| Compound | Symmetry | System | Method | Result |
|---|---|---|---|---|
| Ag2CdSiSeTe3 | P1 | P1 order with 42% unlike pairs | GGA-PBEsol | formation energy -0.16 eV per atom |
| C3 In5 N1 | #186 | +0.75% equibiaxial strain in (10-10) | PET-OMAD-S (machine-learned potential) | volume 16.8 Å³ per atom |